Crystal	Symmetry	System	Functional	Remark	Result
Sn₂Al₂Ba₃	-	film, in (100) orientation,, about 11 Å thick, with Ga for the outermost Al	rev-vdW-DF2	-	DOS within ~0.2 eV of E_F 0.919 states/eV per atom
PbCd3Se2Te2	Amm2	(010) surface, 15.1 Å film	DFT (LDA)	doubtful: it includes the strain energy of another functional's geometry	E_surf 0.23 J/m²